## bromine-passivated (2×1) reconstruction of the silicon (001) surface, outside the reaction site, reaction GeH4(g) → GeH3* + H* (dissociative adsorption) at the two atoms of one dimer (bare Si and bare Si), A = 2.36 nm² per surface cell
r2SCAN+rVV10 results
Ge-Si distance at the transition state (a bond that the reaction forms): 3.02 Å
H-Si distance at the transition state (a bond that the reaction forms): 1.57 Å
Ge-H distance at the transition state (a bond that the reaction breaks): 1.88 Å
lower bound on the transition state's imaginary frequency: 199 cm-1